derived from the RPA on the spins' coupling (on r2SCAN+U's orbitals) predicts that warwickite-type MgFeO(BO3) has a RPA energy of the ferromagnetic state relative to the most stable antiparallel order of 26 meV per magnetic atom.

derived from the RPA on the spins' coupling (on r2SCAN+U's orbitals) predicts that cubic potassium hexafluoromolybdate(III) (Fm-3m, cubic) (remark: too small to rank the orders) has a RPA energy of the ferromagnetic state relative to the most stable antiparallel order of 0.2 meV per magnetic atom.

derived from the RPA on the spins' coupling (on r2SCAN+U's orbitals) gives double perovskite strontium nickel molybdate (I4/m, tetragonal) a RPA energy of the ferromagnetic state relative to the most stable antiparallel order of 14 meV per magnetic atom.

derived from the RPA on the spins' coupling (on r2SCAN+U's orbitals) predicts that orthorhombic Sr2CuF6 (Cmce, orthorhombic) (remark: too small to rank the orders) has a RPA energy of the ferromagnetic state relative to the most stable antiparallel order of 0.0 meV per magnetic atom.

derived from the RPA on the spins' coupling (on r2SCAN+U's orbitals) predicts that orthorhombic manganese orthogermanate (Pnma, orthorhombic) has a RPA energy of the ferromagnetic state relative to the most stable antiparallel order of 19 meV per magnetic atom.

derived from the RPA on the spins' coupling (on r2SCAN+U's orbitals) gives Ca2MnF6 (P42/mnm) (remark: too small to rank the orders) a RPA energy of the ferromagnetic state relative to the most stable antiparallel order of 0.0 meV per magnetic atom.

derived from the RPA on the spins' coupling (on r2SCAN+U's orbitals) gives orthorhombic LiMnFeO4 (Imma, orthorhombic) a RPA energy of the ferromagnetic state relative to the most stable antiparallel order of 35 meV per magnetic atom.

derived from the RPA on the spins' coupling (on r2SCAN+U's orbitals) predicts that zircon-type praseodymium chromate(V) has a RPA energy of the ferromagnetic state relative to the most stable antiparallel order of 9 meV per magnetic atom.

derived from the RPA on the spins' coupling (on r2SCAN+U's orbitals) predicts that calcite-type ferric borate has a RPA energy of the ferromagnetic state relative to the most stable antiparallel order of 90 meV per magnetic atom.

derived from the RPA on the spins' coupling (on r2SCAN+U's orbitals) predicts that ZnMnO3 (R-3) (remark: too small to rank the orders) has a RPA energy of the ferromagnetic state relative to the most stable antiparallel order of -2 meV per magnetic atom.

derived from the RPA on the spins' coupling (on r2SCAN+U's orbitals) gives monoclinic MgCo4(TeO3)4Cl2 (C2/c, monoclinic) (remark: too small to rank the orders) a RPA energy of the ferromagnetic state relative to the most stable antiparallel order of 3.7 meV per magnetic atom.

derived from the RPA on the spins' coupling (on r2SCAN+U's orbitals) gives clinopyroxene CaNiGe2O6 (remark: too small to rank the orders) a RPA energy of the ferromagnetic state relative to the most stable antiparallel order of 2 meV per magnetic atom.

derived from the RPA on the spins' coupling (on r2SCAN+U's orbitals) gives orthorhombic MnFeSiO4 (Pnma, orthorhombic) a RPA energy of the ferromagnetic state relative to the most stable antiparallel order of 21 meV per magnetic atom.

derived from the RPA on the spins' coupling (on r2SCAN+U's orbitals) predicts that monoclinic vanadyl hydroxide (C2/c, monoclinic) (remark: too small to rank the orders) has a RPA energy of the ferromagnetic state relative to the most stable antiparallel order of 2 meV per magnetic atom.

derived from the RPA on the spins' coupling (on r2SCAN+U's orbitals) gives orthorhombic TiVO4 (C2221, orthorhombic) (remark: too small to rank the orders) a RPA energy of the ferromagnetic state relative to the most stable antiparallel order of -1 meV per magnetic atom.

derived from the RPA on the spins' coupling (on r2SCAN+U's orbitals) gives monoclinic Mg2VCl6 (C2/m, monoclinic) (remark: too small to rank the orders) a RPA energy of the ferromagnetic state relative to the most stable antiparallel order of 0.6 meV per magnetic atom.